Compound	System	Theory	Remark	Excess energy per surface area (mean of both faces, relative to the crystal) [J/m²]	Energy relative to the bulk monoclinic (P21/c) phase [meV per cation]	Magnitude of the difference between its faces' vacuum levels [eV]
substrate-free Hf<sub>0.5</sub>Zr<sub>0.5</sub>O<sub>2</sub> film 8 cation layers thick, cut parallel to the (001) plane of the tetragonal P42/nmc crystal	indexed on a 3.6 × 3.6 × 5.2 Å cell, Hf and Zr in alternate planes, in-plane lattice relaxed, with areas as cut, bare	r2SCAN+rVV10	not checked against measurements; the film left that phase as it relaxed, and what it became depends on the search	1.230	340.5	0.01